DFT results

Within HSE06 (partly with r²SCAN force constants) + T-matrix, B at the N position in gallium mononitride (GaN) (net charge +4, off-centre B in the optimised geometry, akin to an interstitial with an adjacent vacancy) (remark: not checked against measurements; the defect's scattering is probably a little low; a weak resonance can come from the cell's size; from a small supercell, whose images affect the defect strongly; the force constants are rough) is found to have a resonant phonon-scattering frequency of 2.3 THz.
Within PBEsol (partly with r²SCAN force constants) + T-matrix, a substitutional Te atom in elemental silicon (Si) (in the q = +2 charge state) (remark: not checked against measurements) is found to have a resonant phonon-scattering frequency of 2.4 THz.
Within r²SCAN + T-matrix, an interstitial H atom in aluminium antimonide (AlSb) (in the q = -1 charge state) (remark: not checked against measurements; the defect's scattering is probably a little low; a weak resonance can come from the cell's size) is found to have a resonant phonon-scattering frequency of 3.1 THz.
W at the B position in zincblende boron monophosphide (in the q = -1 charge state) was studied in r²SCAN + T-matrix (remark: not checked against measurements), where its resonant phonon-scattering frequency equals 3.2 THz.